Task: estimate the DFT-r2SCAN result for a (0 1 0)-oriented YZr3N4 surface (space group Cmmm).
Answer: surface energy 1.47 J/m2

Q: What does r2SCAN with the gap of HSE06, with independent particles give for Cu2HgO4 (space group I41/a)?
A: The film's extinction coefficient k at 365 nm is 1.63 and the film's refractive index n at 365 nm is 3.70.